First-principles data

Crystal	Space group	System	Functional	Remark	r2SCAN mean-field band gap underlying one-shot GW [eV]
scandium aluminate perovskite	Pnma, #62	-	derived from DFT (r²SCAN)	-	5.19
tetragonal YPS₄ (yttrium thiophosphate)	I4₁/acd, #142	-	derived from DFT (r²SCAN)	-	2.54
tetragonal AlGaAg₂Se₄	I4̄, #82	-	derived from DFT (r²SCAN)	-	1.29
chalcopyrite CuAlSe2	I-42d	-	derived from DFT (r²SCAN)	-	1.47
zincblende cadmium sulfide	F4̄3m, #216	-	derived from DFT (r²SCAN)	-	1.53
layered lithium trititanate	-	-	derived from DFT (r²SCAN)	-	3.55
rhombohedral yttrium oxyfluoride	R3̄m, #166	-	derived from DFT (r²SCAN)	-	5.49
LSO (LSO)	-	-	derived from DFT (r²SCAN)	-	5.02
Tl2HgSiTe4	I-42m	-	derived from DFT (r²SCAN)	-	0.64
trigonal Nb₆Mn₃O₁₁	P3̄m1, #164	start: r²SCAN	DFT (r²SCAN)	-	0.59
Hg3ZnS4	P-43m	-	derived from DFT (r²SCAN)	-	0.44
orthorhombic KCuO₂ (potassium cuprate(III))	Cmcm, #63	-	derived from DFT (r²SCAN)	-	1.27
palmierite-type Nb₂Ba₃O₈	R3̄m, #166	-	derived from DFT (r²SCAN)	-	5.27
monoclinic ScY₇O₁₂	C2/c, #15	-	derived from DFT (r²SCAN)	-	4.53
orthorhombic Sr₂PbO₄ (strontium orthoplumbate)	Pbam, #55	-	derived from DFT (r²SCAN)	-	1.87
tetragonal SnAl₂Te	I4̄2d, #122	-	derived from DFT (r²SCAN)	-	1.38
cubic Sm₂Zr₂O₇ (samarium zirconate)	Fd3̄m, #227	-	derived from DFT (r²SCAN)	4f levels left out	3.89
orthorhombic Ga₂PbO₄	Ama2, #40	-	derived from DFT (r²SCAN)	-	4.00
rhombohedral LuGaB₂O₆	R3̄, #148	-	derived from DFT (r²SCAN)	-	5.64
monoclinic Cd₂HgTe₃	Cc, #9	-	derived from DFT (r²SCAN)	-	0.58
Hf3O3N2	Cmcm	-	derived from DFT (r²SCAN)	-	3.74
chalcopyrite lithium indium telluride	-	-	derived from DFT (r²SCAN)	-	1.94
monoclinic GaCdAgS₃	Cm, #8	-	derived from DFT (r²SCAN)	-	0.89
tetragonal AlCd₂CuSe₄	I4̄2m, #121	-	derived from DFT (r²SCAN)	-	0.94
rhombohedral SnP₂Se₆	R3, #146	-	derived from DFT (r²SCAN)	-	0.94
wurtzite-stannite CdCu₂SiSe₄	-	-	derived from DFT (r²SCAN)	-	0.78
orthorhombic MgCu₂SiS₄	Pmn2₁, #31	-	derived from DFT (r²SCAN)	-	2.18
monoclinic Zn₂Si₂As₃P	C2, #5	-	derived from DFT (r²SCAN)	-	1.44
rhombohedral LiInSe₂ (lithium indium diselenide)	R3̄m, #166	-	derived from DFT (r²SCAN)	-	1.30
monoclinic Mn₃Ni₂O₈	C2/m, #12	start: r²SCAN	DFT (r²SCAN)	-	1.46
rhombohedral NaInO₂ (sodium indate)	R3̄m, #166	-	derived from DFT (r²SCAN)	-	2.70
monoclinic Cd₂Ge₂As₃P	C2, #5	-	derived from DFT (r²SCAN)	-	0.37